With r2SCAN meta-GGA, we obtain for orthorhombic Ni<sub>2</sub>Pt<sub>3</sub>Cu<sub>3</sub> [Immm, #71] a states at the Fermi level of 0.71 per eV per atom.

Calculations on hexagonal Ti<sub>6</sub>Sb<sub>2</sub>S [P-62m, #189] with r2SCAN meta-GGA yield a states at the Fermi level of 0.89 per eV per atom.

Calculations on HfCo7 [P4/mmm] with r2SCAN meta-GGA yield a states at the Fermi level of 0.58 per eV per atom.

With r2SCAN meta-GGA, we obtain for orthorhombic Ag<sub>4</sub>Au<sub>2</sub>Ga [Cmmm, #65] a states at the Fermi level of 0.27 per eV per atom.